Calculations on Pd3VTe4 (space group R3m) with r2SCAN+rVV10 yield an interband ε2 (0.5 eV) of 37, an interband ε2 (0.75 eV) of 20, an interband ε2 (1 eV) of 10, an interband ε2 (1.25 eV) of 13, an interband ε2 (1.5 eV) of 14 and an interband ε2 (2 eV) of 13.
With DFT (r2SCAN), we obtain for SrNiIrSi2 (space group I-4m2) a plasma frequency of 4.30 eV, a rms Fermi velocity of 5.08 ×10⁵ m/s, a resistivity times mean free path of 14.6 ×10⁻¹⁶ Ω m², a lowest plasma frequency of 4.09 eV, a highest plasma frequency of 4.40 eV and a resistivity times mean free path along best axis of 13.3 ×10⁻¹⁶ Ω m².
Calculations on CaAgAl3 (space group Cmcm) with DFT (r2SCAN) yield a plasma frequency of 5.03 eV, a rms Fermi velocity of 7.73 ×10⁵ m/s, a resistivity times mean free path of 16.0 ×10⁻¹⁶ Ω m², a lowest plasma frequency of 4.60 eV, a highest plasma frequency of 5.30 eV and a resistivity times mean free path along best axis of 14.7 ×10⁻¹⁶ Ω m².
With hybrid DFT (HSE06), we obtain for Mg2RuO4 (space group P4_122) a calculated band gap of 1.1 eV.
Calculations on Y2Pd2Au (space group P4/mbm) with DFT (r2SCAN) yield a shear modulus of 24.1 GPa, a Young's modulus of 66.9 GPa, a Poisson ratio of 0.39, a density of 9.26 g/cm³, a hydrostatic bulk modulus of 99.9 GPa and a universal anisotropy index of 2.6.
With DFT (r2SCAN), we obtain for NiPdP (space group P4/nmm) a states at the Fermi level per eV per atom of its element (Ni 3d) of 0.70, a states at the Fermi level per eV per atom of its element (Pd 4d) of 0.39 and a states at the Fermi level per eV per atom of its element (P 3p) of 0.50.
Calculations on MnCuAu6 (space group C2/m) with DFT (r2SCAN) yield a states at the Fermi level per eV per atom of its element (Mn 3d) of 0.28, a states at the Fermi level per eV per atom of its element (Cu 3d) of 0.089 and a states at the Fermi level per eV per atom of its element (Au 5d) of 0.093.
With DFT (r2SCAN), we obtain for Pa2C2S (space group C2/c) a log moment slope with log volume of 5.48 and a hydrostatic bulk modulus of 117 GPa.